Crystal & Symmetry & Functional & Remark & Energy of mixing from TiMn2Cd and TiPd2Cd in the P4/mmm structure [meV/atom] \\
\hline
Ti$_2$MnPd$_3$Cd$_2$ & Fmmm & PET-OMat-S (machine-learned potential) & doubtful: the cell and its end members may not have kept one structure & 20.20 \\